With PBEsol, we obtain for a film with its surfaces parallel to the (10-10) planes of BiIn2Te3 (about 8 Å thick ({211} on the underlying cubic axes), with Y for the outermost In) an average nearest-neighbor distance of 2.971 Å, a separation of the outermost nuclei along the surface normal of 6.266 Å and a distance from a substituted site to the nearest host atom in the film of 2.905 Å.